Simulation summary

Crystal	System	Method	Remark	H − H(separated reactants) at 298 K [kJ/mol]
product complex of the vapor-phase ligand redistribution Al(CH₃)₂Cl + AlH₃ → AlH(CH₃)Cl + AlH₂(CH₃)	singlet state	PBE0-D3(BJ)//ωB97X-D3(BJ)	not checked against measurements	-140.2
product complex of the vapor-phase ligand redistribution HfCl₄ + Zn(C₂H₅)₂ → Hf(C₂H₅)Cl₃ + Zn(C₂H₅)Cl	singlet state	ωB97M-V//ωB97X-D3(BJ)	not checked against measurements	-49.7
gas-phase TaI₅···Al(C₂H₅)₃ adduct formed prior to ligand exchange to Ta(C₂H₅)I₄ and Al(C₂H₅)₂I	singlet state	r2SCAN-D4//ωB97X-D3(BJ)	not checked against measurements	-29.5
product complex in the RuF₄ + SiCl₃F abstraction channel of the gas-phase RuF₅ + SiCl₃ reaction	quintet	ωB97M-V//ωB97X-D3(BJ)	not checked against measurements	-447.9
product complex of the gas-phase reaction Si(CH3)2(N(CH3)2)2 + HOSiH2OSiH2OH → Si(CH3)2(N(CH3)2)(OSiH2OSiH2OH) + HN(CH3)2	singlet; path: proton relay through the neighboring OH; second reactant: a molecular model of a pair of neighbouring silanols; surface modeled: silica	PBE0-D3(BJ)//ωB97X-D3(BJ)	not checked against measurements	-123.3
product complex of the vapor-phase ligand redistribution TiBr₄ + Al(CH₃)₃ → Ti(CH₃)Br₃ + Al(CH₃)₂Br	singlet state	PW6B95-D3(BJ)//ωB97X-D3(BJ)	not checked against measurements	-72.8
product complex of the gas-phase ligand exchange Nb((CH3)3CN)(N(CH3)2)3 + AlCl3 → Nb((CH3)3CN)(N(CH3)2)2Cl + Al(N(CH3)2)Cl2	singlet state	PBE0-D3(BJ)//ωB97X-D3(BJ)	not checked against measurements	-256.9
an intermediate of the gas-phase oxidative addition Rh(acac)(CO) + CH4 → RhH(acac)(CH3)(CO)	singlet, with both the old and the new bonds; acac: acetylacetonate	PW6B95-D3(BJ)//ωB97X-D3(BJ)	not checked against measurements	-52.8
the product complex of the gas-phase ligand exchange Ta((CH3)3CN)(N(CH3)2)3 + AlH3 → TaH((CH3)3CN)(N(CH3)2)2 + AlH2(N(CH3)2)	singlet	PBE0-D3(BJ)//ωB97X-D3(BJ)	not checked against measurements	-179.4
reactant complex of the gas-phase reaction Ru(EtCp)2 + C6H5OH → Ru(OC6H5)(EtCp) + EtCpH	singlet; second reactant: a molecular model of a phenolic hydroxyl; surface modeled: an oxidised carbon mask, or a resist; EtCpH: 1-ethylcyclopentadiene	ωB97M-V//ωB97X-D3(BJ)	not checked against measurements	-33.8
reactant complex of the gas-phase ligand exchange Ni(CH2CHCH2)Cp + Zn(C2H5)2 → Ni(C2H5)Cp + Zn(CH2CHCH2)(C2H5)	singlet state	r2SCAN-D4//ωB97X-D3(BJ)	not checked against measurements	-25.1
reactant complex of the gas-phase protolysis Rh(acac)(cod) + HCl → Rh(cod)Cl + Hacac	singlet; Hacac: acetylacetone (enol), acac: acetylacetonate, cod: 1,5-cyclooctadiene	r2SCAN-D4//ωB97X-D3(BJ)	not checked against measurements	-32.7
the product complex of the gas-phase ligand exchange MoO2(acac)2 + AlH3 → MoH(O)2(acac) + AlH2(acac)	singlet; acac: acetylacetonate	r2SCAN-D4//ωB97X-D3(BJ) (ωB97X-V for some structures)	not checked against measurements	-214.1
complex formed between RhCl₃ and SiCl₃ prior to the gas-phase abstraction yielding RhCl₂ and SiCl₄	in the doublet electronic state	PBE0-D3(BJ)//ωB97X-D3(BJ)	not checked against measurements; a ground state's spin is unsure	-267.4
reactant complex of the gas-phase reaction HfCpCl3 + Si(NH2)4 → Hf(NH2)Cl3 + Si(NH2)3(cyclo[CHCHCHCHCH])	singlet; second reactant: a molecular model of an amino group; surface modeled: silicon nitride	PBE0-D3(BJ)//ωB97X-D3(BJ)	not checked against measurements	-67.1
intermediate formed en route to MoH(O)(BH₂O)Br₂ in the gas-phase addition reaction between MoO₂Br₂ and BH₃	in the singlet state, with the new bonds and those yet to be cleaved	r2SCAN-D4//ωB97X-D3(BJ)	not checked against measurements	-91.9